Computed values

In2GaP2Sb in I-4m2, tetragonal, (100) slab, 6.3-Å-thick slab
functional: r2SCAN+rVV10
surface energy: 0.74 J/m2

Sr2Pt6BSb in R-3m, rhombohedral, P substituting for B (PB), 1 out of 4
functional: GGA-PBEsol
substitution energy: 0.37 eV

MgPb2S3 in Immm, (010) surface, 11.5 Å film
functional: GGA-PBEsol
surface energy: 0.19 J/m2

RuIr2Co in P4/mmm, tetragonal, (110) slab, 5.7-Å-thick slab
functional: optPBE-vdW
remark: doubtful: it includes the strain energy of another functional's geometry
surface energy: 3.00 J/m2

BSe, sheet
functional: r²SCAN
ionization energy: 5.89 eV

YAlO3 in Pmc21, (110) surface, 11.8 Å film
functional: GGA-PBEsol
ionization energy: 6.06 eV

Ru2Zn11In in C2, monoclinic, far configuration
functional: optB88-vdW
density of states within about 0.4 eV of the Fermi level: 0.381 states/eV per atom

Rh3Cu4 in I4/mmm, tetragonal, Ag substituting for Rh (AgRh) (next to 8 Cu and 4 Rh), x_Ag = 6.67%
functional: r2SCAN+SOC
density of states within about 0.4 eV of the Fermi level: 0.861 states/eV per atom

CoNi5 in P4/mmm, (101) surface, 11.9 Å film
functional: HSE
remark: doubtful: the cells may be in different spin or electronic states, so their differences needn't come from the stated change
work function: 4.05 eV

ordered Hf0.2Ti0.8S0.8Se1.2 in P3m1, trigonal, Sb substituting for Ti (SbTi) (site 2 of 4), x_Sb = 6.25%
functional: rVV10
density of states within about 0.4 eV of the Fermi level: 0.377 states/eV per atom

GaF3 in Cmcm, neutral F vacancy (site 2 of 4), 24-atom cell
functional: HSE
calculated widest gap near the Fermi level: 4.950 eV
calculated gap between filled and empty levels: 0.963 eV
net spin moment of the cell: 1 μB
largest spin moment on one atom: 0.078 μB
experiment: undoped GaF3 (rhombohedral, R-3c): band gap = 9.6 eV

ordered In0.8Ga0.2P0.4As0.6 in P1, triclinic, neutral P vacancy defect (VP) (next to 1 Ga and 3 In), simulation box of 30 atoms
functional: HSE
calculated widest gap near the Fermi level: 0.403 eV
calculated gap between filled and empty levels: 0.000 eV

Na2LiIrCl6 in R3, rhombohedral, neutral Li vacancy defect (VLi), 40-atom simulation cell, with respect to the elemental phases
functional: r²SCAN
defect formation energy: 3.81 eV

ordered Mg2Si0.25Ge0.75 in Pm-3m, cubic
functional: r²SCAN
volume: 21.3 Å³/atom

MnRu2As in Fm-3m, (110) surface, 4.2 Å film
functional: r²SCAN
remark: doubtful
surface energy: 1.58 J/m2

Ir3InAl2 in P4/mmm
functional: LDA
remark: doubtful
density of states within about 0.4 eV of the Fermi level: 0.254 states/eV per atom